Simulation summary

When interstitial H in amorphous InGaZnO4 (charge -1, with H bonded to Zn at 1.62 Å, In at 1.99 Å, and 2.59 Å from the nearest O) is calculated with r2SCAN (remark: a learned potential made the glass; this method's wavenumbers just missed their lab check), the harmonic ν$_{max}$ of H is 1578 cm^-1 and the q$_{Bader}$(H) is -0.44 e.

When an O atom (in O3; bonded to O, and to Si of the surface) of reacted O3 (turned into CH3O3 (with CH3 from the slab, on Si)) on (101) face of alpha-cristobalite SiO$_{2}$ with 2.4 O-bound trimethylsilyl groups and 2.4 OH groups per square nanometre (surface concentration Γ = 0.61 nm⁻²) is calculated with r2SCAN on r2SCAN+rVV10 geometries (remark: one of several forms of this termination; other products may be lower; less sure, as electrons probably drifted into a level that the hole pulls down), the final-state Bader charge of O, including the core-hole charge is -0.47 e and the increase in the adsorbate's Bader electron population with the core hole (an overestimate of the charge transfer) is 0.31.

When Nb at the Ga position in gallium(III) nitride is calculated with DD-RSH-CAM, the free-to-bound emission linewidth at 300 K (hole capture in charge state +1) is 0.59 eV.

When Si at the Hf position next to a N interstitial defect in monoclinic hafnia (charge -1, on the O site with 4 Hf at 2.14 to 2.25 Å, atom: Si with 3 O at 1.65 to 1.70 Å and 1 N at 1.76 Å, part of the defect) is calculated with HSE06 ΔSCF on r2SCAN geometries (remark: such values missed their lab check; the frozen core may make Si's shifts 10 to 20% too large), the Si 2p BE shift referenced to the silicon-on-hafnium defect with charge 0 is -0.84 eV.

When the reaction Ru(EtCp)(dmpd) → Ru(EtCp)* + dmpd* (Ru(EtCp)(dmpd) = (2,4-dimethylpentadienyl)(ethylcyclopentadienyl)ruthenium) at a full inhibitor layer of aniline (bound by aniline → C6H6N* + ½ H2; 4.5 per nm²) on clean (100)-oriented TiN surface (1.78 nm² slab cell, gas phase at 10 Pa) is calculated with transition-state theory on r2SCAN+rVV10 (remark: not checked against measurements; a surface atom is drawn up, over an unknown barrier; from a constrained structure, not a true saddle; its electronic state is in doubt; the final products' energy is unknown; with estimated vibrations), the log10 of net reaction events per site per second at 150 °C, disregarding competing reactions is -71.4, the log10 of net reaction events per site per second at 250 °C, disregarding competing reactions is -58.1 and the log10 of net reaction events per site per second at 350 °C, disregarding competing reactions is -49.0.

We ran HSE06 on a H interstitial defect in zinc-blende SiGe (an ordered alloy, charge 0, spin 1/2, about C3v symmetry, nucleus: Si with 4 Ge at 2.40 to 2.41 Å and 1 H at 2.54 Å, 5.92 Å from the atom with the most spin, mean of 3 alike) (remark: this charge is never the stable one; probably depends on the cell's size; sensitive to the k-mesh; the isotropic part lacks core polarization) and found that its smallest-magnitude principal value of the ²⁹Si hyperfine tensor is 1.82 MHz, its middle principal silicon-29 HFC value by magnitude is 2.04 MHz and its ²⁹Si principal hyperfine coupling constant of largest magnitude is -5.52 MHz.

When Cu$_{3}$AsS$_{4}$ (#215) (geometry optimized at the r²SCAN level) is calculated with HSE06 + Boltzmann transport with a constant mean free path (remark: the same calculation in r2SCAN missed its lab check; the mean Hall coefficient's sign depends on the scattering that is assumed), the ordinary Hall coefficient R$_{0}$ in the weak-field limit at 295 K (negative for electron-like carriers) is 40.0 ×10⁻¹⁰ m³/C.

We ran a collision-limit estimate on r2SCAN-D4//PBE0-D3(BJ) on the gas-phase reaction ReCp(CO)2(OH2) → ReCp(CO)(OH2) + CO (remark: not checked against measurements) and found that its upper bound on log10(k∞/s⁻¹) at 200 °C is -13.6, its upper bound on log10(k∞/s⁻¹) at 300 °C is -8.0 and its upper bound on log10(k∞/s⁻¹) at 400 °C is -4.0.

We ran optB88-vdW//rev-vdW-DF2 on conversion of adsorbed cyclic CCCHCHCHCH into adsorbed CCHCHCHCHC on Mo$_{3}$Si(110) with Si termination (remark: not checked against measurements) and found that its surface reaction energy ΔE, each adsorbate in its own cell is 0.56 eV.

When CsRh2As2 (I4/mmm) is calculated with r2SCAN, the lattice parameter along the a axis is 4.017 Å and the lattice parameter c is 14.889 Å.

When F transfer from adsorbed Al(CH$_{3}$CH(CH$_{2}$)CH$_{3}$)2F to the Al-terminated Al$_{3}$Ti(110) surface to leave adsorbed Al(CH$_{3}$CH(CH$_{2}$)CH$_{3}$)2 is calculated with r2SCAN+rVV10//rev-vdW-DF2 (remark: this method puts whole depositions too far uphill), the surface reaction energy ΔE, each adsorbate in its own cell is 0.44 eV.

We ran HSE06 on r2SCAN+rVV10 geometries on AlN in the B4 (wurtzite) structure (film orientation (0001), +3% biaxial strain, lowest unconstrained path located for switching 48 formula units) (remark: not checked against measurements) and found that its switching barrier E$_{b}$ is 79.1 meV per formula unit.

We ran LDA on the 8-formula-unit perovskite CaTiO$_{3}$ cell containing 1 Ga and 1 Nb in place of Ti atoms (zero-stress geometry in P1, lowest-energy atomic arrangement found, axes chosen so that a$_{pc}$ ≤ b$_{pc}$ ≤ c$_{pc}$) (remark: the same calculation in r2SCAN+rVV10 missed its lab check; functionals disagree on how polar it is; the cell is polar, so this may be a frozen ferroelectric's response) and found that its frequency of the soft mode polarized along a is 55 cm^-1, its soft-mode frequency along the b axis is 87 cm^-1, its soft-mode frequency along the c axis is 55 cm^-1, its a-axis soft-mode contribution normalized to the a-axis ionic dielectric constant is 0.39, its soft-mode share of the b-axis lattice permittivity is 0.43 and its Δε$_{soft}$/ε$_{ion}$ along c is 0.45.

When the etch step (*N)2(*NH)Si(OH) + HF(g) + HF(g) → (*N)2(*NH)SiF + HF(g) + H2O(g) (HF replacing OH, with a second HF as the proton's relay) on β-Si3N4(0001) with 6.0 OH and 6.0 NH per nm² (1.50 nm² cell) is calculated with rev-vdW-DF2//r2SCAN+rVV10 (remark: not checked against measurements; the surface is metastable, as it has a lower form), the reaction energy ΔE$_{r}$ (free reactants → free products) is -0.28 eV.

When an O atom (bonded to 1 In and 3 Zn; 3.33 Å from the defect) at an O vacancy (charge 0; the missing O was bonded to 2 In, 1 Ga and 1 Zn; nearest metals Ga at 1.6 Å, In at 1.8 Å, Zn at 2.3 Å, In at 2.7 Å and In at 3.5 Å) in amorphous indium gallium zinc oxide with an atomic ratio of In:Ga:Zn = 5:1:6 is calculated with r2SCAN (remark: not checked against measurements; a learned potential made the glass; with the core hole its sign may differ), the initial-state oxygen 1s core-electron binding energy minus its mean value in the film without defects is -0.16 eV and the initial-state O 1s core-level binding energy shift relative to the same atom in the defect-free structure is 0.20 eV.

We ran r2SCAN-D4//ωB97X-D3(BJ) on the gas-phase ion-pair formation e⁻ + Rh(Me-amd)(CO)2 → Rh(Me-amd)(CO)⁻ + CO⁺ + e⁻ (Me-amd: N,N'-dimethylacetamidinato) (remark: not checked against measurements) and found that its thermochemical threshold E$_{th}$(0 K) is 15.09 eV.

We ran ωB97M-V//ωB97X-D3(BJ) on the reaction HfF$_{4}$(PH$_{3}$)(g) → HfF$_{4}$(g) + PH$_{3}$(g) (remark: not checked against measurements) and found that its 0 K bond dissociation energy is 0.39 eV.

When an ordered alloy with Sn on 1 of 8 Si sites in Si (Fd-3m) (neutral Si7Sn cell of symmetry P-43m, in shear on (111) along [11-2], other stresses relaxed) is calculated with r2SCAN, the strain normal to the shear plane at 1.4% shear strain is 0.0 %, the strain normal to the shear plane at 3.5% shear strain is 0.0 %, the strain normal to the shear plane at 7% shear strain is 0.1 %, the strain normal to the shear plane at 10.5% shear strain is 0.1 %, the strain normal to the shear plane at 14% shear strain is 0.2 % and the strain normal to the shear plane at 17.5% shear strain is 0.1 %.

We ran RPBE on r2SCAN+rVV10 geometries on one Pd atom on free-standing monolayer 1H-MoS2 with one Mo vacancy (remark: the same calculation in r2SCAN+rVV10 missed its lab check) and found that its E$_{bind}$ at the most favourable binding site, free-atom reference, positive when bound is 4.99 eV, its saddle-point energy for passing through, measured from the free-atom limit is -4.66 eV, its most favourable site energy, adatom on the perfect sheet taken as zero is -3.47 eV and its energy relative to an adatom on the pristine sheet at the transition state for passing through is -3.13 eV.

We ran r2SCAN on an unsupported 3-nm-thick nanosheet with (100) faces, made of molybdenum (#229) (19 ML thick) and found that its density of states at the Fermi level is 0.568 states/(eV atom).

When a vacancy of N in Si2N2O (Cmc21) (charge +1, atom: Si with 1 O at 1.61 Å and 2 N at 1.71 to 1.72 Å, 1.7 Å from the defect) is calculated with PBEsol ΔSCF on r2SCAN geometries (remark: such values missed their lab check; the frozen core may make Si's shifts 10 to 20% too large), the Si 2p core-level shift (CLS) referenced to the ideal bulk crystal is 0.72 eV.

We ran optB88-vdW//rev-vdW-DF2 on Rh(cyclo[C(CH$_{2}$)CHCHCHCH]) adsorbed at the (211) face of Rh (remark: the same calculation in rev-vdW-DF2 missed its lab check) and found that its reaction energy of formation from solid rhodium, gaseous CH$_{4}$ and gaseous H$_{2}$ is 4.45 eV.

We ran r2SCAN ΔSCF on HSE06 geometries on an O atom (bonded to 1 H at 0.98 Å and 3 In at 2.11 to 2.34 Å; bonded to the added H; 2.3 Å into the amorphous In2O3 from the interface) at an O vacancy with added NH (charge +4; 1.3 Å into the amorphous In2O3 from the interface) in a stack of non-crystalline HfO$_{2}$ layer over a non-crystalline In$_{2}$O$_{3}$ underlayer (remark: atoms' shifts narrowly missed their lab check; one small model of the interface; includes a wider rearrangement of the stack; atoms move off their sites; the passivant doesn't stay bonded at the defect) and found that its ΔE$_{B}$(O 1s) referenced to the average line position inside the a-In$_{2}$O$_{3}$ layer without the defect is 2.22 eV.

We ran r2SCAN on N at the coincidence interface of Cu(111) with Ru(0001) (most stable site, one solute atom per 0.72 nm², matched at 13:12 surface cells, rotated by 16.1°, Ru strained by -2.7% and -2.7%) (remark: an idealized interface, with no sites tried inside the Ru) and found that its distance from the N solute to the nearest Ru atom is 1.95 Å, its distance from the N solute to the nearest Cu atom is 1.97 Å, its N solute charge from Bader analysis is -1.11 e and its atomic volume of the N solute (Voronoi) is 8.4 Å3.